First-principles data

Compound, Symmetry, System, Theory, Remark, Result
HfSnPtSe6, No. 8, -, OFR2, doubtful, mean electron effective mass 1.07 electron masses
HgGeSe (1 1 0) surface, No. 31, 13.3 Å slab, PBEsol, -, mean distance to the nearest neighbour 2.668 Å; distance between the film's outermost nuclei 11.66 Å; shortest distance between two atoms 2.470 Å